Within r2SCAN meta-GGA, Li2ReP in P4/nmm is found to have a net magnetic moment μ of 0.00 μB per atom.

Na5NiO2(CO3) in Pmm2 was studied in r2SCAN meta-GGA, where its net magnetic moment μ equals 0.00 μB per atom.

Within r2SCAN+rVV10, CsCN in R3m is found to have a net magnetic moment μ of 0.00 μB per atom.

AgGaSeS in P32 was studied in DFT (PBE), where its net magnetic moment μ equals 0.00 μB per atom.

Within r2SCAN meta-GGA, KSnO2F in P4/mmm is found to have a net magnetic moment μ of 0.00 μB per atom.

BaSc2Si2O8 in R-3 was studied in r2SCAN meta-GGA, where its net magnetic moment μ equals 0.00 μB per atom.

Within r2SCAN+U, Ac2CoAl2O7 in P-421m is found to have a net magnetic moment μ of 0.00 μB per atom.

BeHfN2 in P3m1 was studied in r2SCAN+rVV10, where its net magnetic moment μ equals 0.00 μB per atom.

Ag2Te in I4132 was studied in DFT (PBE), where its net magnetic moment μ equals 0.00 μB per atom.

Within HSEsol, Zr3Te2S2Cl4 in P2/m is found to have a net magnetic moment μ of 0.00 μB per atom.

cubic ZnZrF6 was studied in r2SCAN meta-GGA, where its net magnetic moment μ equals 0.00 μB per atom.

Within r2SCAN meta-GGA, Ruddlesden–Popper Ba3Zr2O7 is found to have a net magnetic moment μ of 0.00 μB per atom.

EuMn2Sb2 in P-3m1 was studied in r2SCAN meta-GGA (remark: the magnetic order is undecided), where its net magnetic moment μ equals 1.40 μB per atom.

KAgPbF6 in R3 was studied in r2SCAN meta-GGA, where its net magnetic moment μ equals 0.00 μB per atom.

Within r2SCAN+rVV10, Hg2Au3Sc3S8 in R-3m is found to have a net magnetic moment μ of 0.00 μB per atom.

RbAgMn3Se4 in P2 was studied in r2SCAN+rVV10, where its net magnetic moment μ equals 0.56 μB per atom.

Within DFT (PBE), Ce2ScSi2 in P4/mbm is found to have a net magnetic moment μ of 0.27 μB per atom.

Within DFT (PBE), NaEu3O2F3 in R3m is found to have a net magnetic moment μ of 2.33 μB per atom.

Cs2WO4 in P-3m1 was studied in r2SCAN meta-GGA, where its net magnetic moment μ equals 0.00 μB per atom.

LuBi2O4I in P4/mmm was studied in DFT (PBE), where its net magnetic moment μ equals 0.00 μB per atom.

pyrite-type OsTe2 was studied in r2SCAN+rVV10, where its net magnetic moment μ equals 0.00 μB per atom.

LiLaS2 in Pnma was studied in r2SCAN meta-GGA, where its net magnetic moment μ equals 0.00 μB per atom.

Within r2SCAN+rVV10, CuO in P6222 is found to have a net magnetic moment μ of 0.00 μB per atom.

BiAs in R3m was studied in vdW-DF-cx, where its net magnetic moment μ equals 0.00 μB per atom.